First-principles data

compound  space group  case  theory  distance from the Y atom to its nearest neighbour, P (charge 0) [Å]  displacement of the Y atom from the lattice site (charge 0) [Å]
ordered In₀.₅Al₀.₅P  P-4m2  Y replacing In  r2SCAN meta-GGA  2.68  0.02